Computed values

Zr$_{2}$WGe$_{2}$ (P4/mbm, tetragonal), Nb$_{Zr}$, 1 in 12 / HSE (remark: doubtful: it includes the strain energy of another functional's geometry) / substitutional energy: 1.0 eV
triclinic ZnN6 (No. 1), B-for-Zn substitution, 1 out of 4 / r²SCAN / net spin magnetic moment per cell: 1 μB / highest spin magnetic moment among all atomic sites: 0.276 μB
La$_{3}$Mn$_{2}$N$_{5}$(010) surface (Immm, orthorhombic), 3.7 Å film / r²SCAN (remark: not the ground state) / vacuum work function: 2.8 eV
ordered TaW$_{0.5}$Mo$_{0.5}$(110) surface (P4/mmm, tetragonal), 4.5 Å film / BEEF-vdW / mean density of states in a window of roughly ±0.2 eV centred on E$_{F}$: 1.299 states/eV per atom